compound, method, remark, atomic adsorption energy with respect to the isolated atom (negative means binding) [eV]
lone Pt ad-atom on Cu(100), r²SCAN+rVV10, this method missed its lab check on metal adatoms, -5.408
individual Mo adatom on the (110) face of molybdenum, GGA-PBEsol, the same calculation in r2SCAN+rVV10 missed its lab check on metal adatoms, -5.888
a single Co adatom on monolayer 1T-HfS2, r²SCAN+rVV10, this method missed its lab check on metal adatoms, -3.544
single Si adatom on the adsorbate-free Ti-terminated TiN(111) face, RPBE, not checked against measurements; the program warned about an electronic state; the slab's magnetism may be an artefact, -4.743
a single Cu adatom on two layers of pseudomorphic Nb on W(110), r²SCAN+rVV10, this method missed its lab check on metal adatoms; the added element's arrangement is assumed, -3.762
one Ru adatom on Ru(0001) with substitutional Ag at x = 0.25 in the first atomic layer, GGA-PBEsol, the same calculation in r2SCAN+rVV10 missed its lab check on metal adatoms; the added element's arrangement is assumed, -6.668
lone Ag ad-atom on Co(0001), r²SCAN+rVV10, this method missed its lab check on metal adatoms, -2.831
a single Al adatom on monolayer MoS2, rev-vdW-DF2, the same calculation in r2SCAN+rVV10 missed its lab check on metal adatoms, -1.520
isolated Mo adatom on Ta(110) with 25% W in the top layer, r²SCAN+rVV10, this method missed its lab check on metal adatoms; the added element's arrangement is assumed, -5.195
isolated Ru atom on Rh(111) precovered with 1/4 monolayer of C, GGA-PBEsol, "the same calculation in r2SCAN+rVV10 missed its lab check on metal adatoms; the adatom is metastable, as it's lower once it enters or rearranges the surface; the added element's arrangement is assumed", -8.290